First-principles data

With HSE06 (relaxed in HSE06) + transition-state theory with r2SCAN prefactors, we obtain for an O vacancy occupied by a single H atom in amorphous In-Ga-Zn-O (In:Ga:Zn = 1:1:4) (avg. over sites) (remark: a learned potential made the glass; not checked against measurements; in r2SCAN it would probably ionise first at some sites) a log10 of the hop rate (s⁻¹) for the lowest-barrier H jump between metal atoms, charge state +1, 100 °C of -11.4, a log10 of the hop rate (s⁻¹) for the lowest-barrier H jump between metal atoms, charge state +1, 250 °C of -4.3 and a log10 of the hop rate (s⁻¹) for the lowest-barrier H jump between metal atoms, charge state +1, 400 °C of -0.4.
Calculations on a gain peak (mostly the symmetric Sn-H stretch of SnH3 bonded to Ge) in the infrared difference spectrum (after less before, reacting groups only, field normal to the surface, 20 cm-1 line width) of the step SnH4(g) → SnH3* + H* (at the two atoms of one dimer (bare Ge and bare Ge)) on otherwise H-covered Si(001)-2×1 (2.4 nm² cell) with r2SCAN+rVV10 (remark: the product may have lower forms) yield a harmonic normal-mode frequency of 1900 cm⁻¹.